[r2SCAN with HSE06 band edges] Mg2GeSe4 (Pnma), Mg vacancy, site 4c at 0.23 0.25 0.5 (remark: further charges may be stable): transition level above valence band (0/-1) = 0.79 eV, transition level below conduction band (0/-1) = 1.64 eV, transition level above valence band (-1/-2) = 0.99 eV, transition level below conduction band (-1/-2) = 1.44 eV
[r2SCAN+rVV10 with HSE06 band edges] GaInS3 (Cmc21), S_Ga: transition level above valence band (+3/+1) = 0.50 eV, transition level below conduction band (+3/+1) = 2.27 eV, transition level above valence band (+1/0) = 1.05 eV, transition level below conduction band (+1/0) = 1.72 eV, transition level above valence band (0/-1) = 1.45 eV, transition level below conduction band (0/-1) = 1.32 eV
[HSE06 hybrid DFT] SnB2O3F2 (P31m), Si_B: transition level above valence band (+1/-1) = 4.50 eV, transition level below conduction band (+1/-1) = 1.30 eV
[DD-RSH-CAM] beryllium telluride (BeTe) (F-43m), Li_Be: transition level above valence band (0/-1) = 0.13 eV, transition level below conduction band (0/-1) = 2.81 eV